Calculated properties

Ru on Al's site in InAl3P4 in P-43m (an ordered alloy) was studied in HSE06, where its nearest-neighbour Ru–P distance, charge state -2 equals 2.36 angstrom and its Ru dopant offset from the lattice site at q = -2 equals 0.01 angstrom.